Computed values

| crystal | symmetry | case | theory | remark | result |
|---|---|---|---|---|---|
| monoclinic HfO2 | P21/c | C on O's site next to Sn on Hf's site, charge -1, spin 1/2, on the O site with 4 Hf at a mean 2.20 Å, about C1 symmetry, nucleus: O with 3 Hf at 2.08 to 2.14 Å, 2.68 Å from the atom with the most spin | r2SCAN on HSE06 geometries | this charge is never the stable one; in a test radical the isotropic part was over 25% off the all-electron value | a_iso(¹⁷O) -16.1 MHz; axial component of the ¹⁷O hyperfine tensor, (A∥ − A_iso)/2 -7.70 MHz |
| ordered Hf0.5Zr0.5O2 | Pc | aluminum–lanthanum complex (Al_Zr–La_Hf), polar orthorhombic phase, Hf and Zr in alternate (001) planes, charge -1, spin 1/2, about C1 symmetry, nucleus: O with 1 Al at 1.88 Å, 1 Hf at 2.11 Å, 1 O at 2.11 Å and 1 La at 2.49 Å, with the most spin | r2SCAN on HSE06 geometries | this charge is never the stable one; in a test radical the isotropic part was over 25% off the all-electron value | a_iso(¹⁷O) -80.1 MHz; axial component of the ¹⁷O hyperfine tensor, (A∥ − A_iso)/2 -75.1 MHz |
| sapphire (Al2O3) | - | silicon–zinc complex (Si_Al–Zn_Al), charge -1, spin 1/2, about C1 symmetry, nucleus: O with 3 Al at 1.80 to 1.92 Å, 2.32 Å from the atom with the most spin | HSE06 | this charge is never the stable one | a_iso(¹⁷O) -95.1 MHz; axial component of the ¹⁷O hyperfine tensor, (A∥ − A_iso)/2 -11.2 MHz; ¹⁷O nuclear quadrupole coupling e²Qq/h 2.61 MHz; electric field gradient asymmetry parameter 0.70; N↑ − N↓ in the atom's Voronoi cell 0.082 electrons; Ns↑ − Ns↓ in the atom's PAW sphere 0.010 electrons |